compound & symmetry & theory & result \\
\hline
La3AlBr3 & Pm-3m & r2SCAN & formation energy from the elements -1.52 eV per atom \\
Rb2Te3 & Pnma & r²SCAN+rVV10 & formation energy from the elements -0.87 eV per atom \\
ScTe2 & C2/m & r2SCAN & atomic volume 31.1 Å^3/atom \\
SrSi$_2$O$_5$ & Cmce, No. 64 & r2SCAN & bulk modulus K 138 GPa \\
Zn$_2$GeSiN$_4$ & Pmn2$_1$, No. 31 & HSE06 & atomic volume 10.8 Å^3/atom \\
wurtzite magnesium selenide & P6$_3$mc, No. 186 & TASK & excess of the minimum direct energy gap over E$_g$ (DFT, TASK functional) 0.00 eV \\
zinc beryllium telluride ZnBeTe$_2$ & I$\bar{4}$2d, No. 122 & an optimally tuned hybrid (PBE-based) & optimally tuned short-range exact-exchange fraction 34.8 %; mean-square spread of the Wannier orbital chosen for optimal tuning 3.48 Å² \\
copper beryllium tin sulfide Cu$_2$BeSnS$_4$ & I$\bar{4}$2m, No. 121 & AMSET without the carriers' screening of phonons (r²SCAN's bands fitted to HSE06's, with spin-orbit coupling) & μ$_h$ (AMSET, 600 K) 30 cm²/(V s); AMSET power factor S²σ at optimal hole doping at 600 K 20.7 μW/(cm K²); Seebeck coefficient calculated with AMSET at 600 K and a hole concentration of 10¹⁹ cm⁻³ 433 μV K⁻¹; ZT_max (p-type, T = 600 K, κ$_{ph}$ assumed) 0.75; hole mobility μ$_h$ at 600 K along the second-highest-mobility axis (AMSET) 31 cm²/(V s); polar optical phonon scattering rate of holes in the pure crystal at 600 K 69.1 per ps \\